Calculated properties

When Na3P3O6N3H3·H2O (C2, #5) is calculated with DFT (r2SCAN), the NN O–H separation is 0.98 Å, the NN N–H separation is 1.02 Å, the NN P–O separation is 1.50 Å and the NN Na–O separation is 2.27 Å.
When Ba4Ir3O10 (P21/c, #14) is calculated with DFT (r2SCAN), the NN Ir–O separation is 1.94 Å and the NN Ba–O separation is 2.60 Å.
When mobile holes (h⁺) in CsCdAuS2 (Cmme, #67) is calculated with r²SCAN + SOC, the thermopower S with 1e+18 carriers/cm³ at 600 K is 679 uV/K, the thermopower S with 1e+19 carriers/cm³ at 600 K is 481 uV/K, the thermopower S with 1e+20 carriers/cm³ at 600 K is 291 uV/K and the thermopower S with 1e+21 carriers/cm³ at 600 K is 124 uV/K.
We ran DFT (r2SCAN) on Ru2O5 (C2/m, #12) and found that its average Ru vibrational frequency ω_av is 256 cm-1 and its average O vibrational frequency ω_av is 456 cm-1.
We ran DFT (r2SCAN) on Ca7H12Cl2 (P-6, #174) (at T = 300 K) and found that its ω at 50% κ_ph accumulation (100 nm grains) is 107 cm-1 and its ω at 90% κ_ph accumulation (100 nm grains) is 176 cm-1.
We ran DFT (r2SCAN) on AgScS2 (P-3m1, #164) and found that its mean on-site interatomic force constant (IFC) for Ag is 25 N/m, its mean on-site interatomic force constant (IFC) for Sc is 126 N/m and its mean on-site interatomic force constant (IFC) for S is 107 N/m.
When mobile holes (h⁺) in B1 CaSe is calculated with HSE06 + SOC, the peak τ-scaled power factor σS²/τ at 900 K under the constraint abs(S) ≥ 100 μV K⁻¹ is 28 ×10¹⁰ W/(m K² s).
We ran DFT (r2SCAN) on Cr3Si-type Ti3Pt (remark: without LO-TO splitting) and found that its highest Γ-point phonon frequency is 320 cm-1.
We ran DFT (r2SCAN) on AlVO4 (C2/m) and found that its rms displacement of O along the a axis at 298 K is 0.075 Å, its rms displacement of O along the b axis at 298 K is 0.076 Å and its √⟨u_c²⟩ of O at 298 K is 0.078 Å.
We ran DFT (r2SCAN) on Mn3Al9Si (P63/mmc) (at 300 K) (remark: metallic, and in good metals electrons carry most of the heat; the lattice part leaves out scattering by electrons, so may be too high) and found that its a-axis phonon thermal conductivity κ_ph is 6.8 W/mK, its κ_L,b is 6.8 W/mK and its lattice thermal conductivity along the c axis is 8.2 W/mK.
When PbC2O4 (P-1, #2) is calculated with r²SCAN+rVV10 (remark: without LO-TO splitting), the highest Γ-point phonon frequency is 1614 cm-1.
When garnet-type Co3Al2Si3O12 (at T = 300 K) is calculated with r²SCAN+U, the median phonon mean free path for heat conduction is 1.5 nm, the median group velocity of heat-carrying phonons is 2.5 km/s and the median τ of heat-carrying phonons is 0.73 ps.